Simulation summary

* rubidium magnesium hydride Rb3MgH5 (No. 140), substitutional gallium on the magnesium site, substituted fraction x = 1/4: r²SCAN substitution energy E_sub 1.8 eV
* Ti-Mn-Ir compound Ti4MnIr, slab model of the (110) surface, ca. 8 Å thick, outermost iridium exchanged for copper: r²SCAN density of states N(E) averaged over approximately E_F ± 0.2 eV 0.810 states/eV per atom
* Mg13Mn (C2/m), (110) surface, 14.2 Å film: LDA (remark: not the ground state) density of states N(E) averaged over approximately E_F ± 0.2 eV 0.557 states/eV per atom, largest single-site spin moment (m_max) 3.340 μ_B
* akimotoite (MgSiO3) (No. 148), substitutional iridium on the silicon site, substituted fraction x = 1/14: r²SCAN (remark: doubtful: the run may have ended in a false, metastable or unconverged electronic or spin state) substitution energy E_sub 7.6 eV